Calculated properties

SiGeO4 (space group Cmmm), (010) surface, 9.3 Å film
functional: HSE06@PBE
calculated smallest valence-to-conduction band gap at the same k-point: 3.630 eV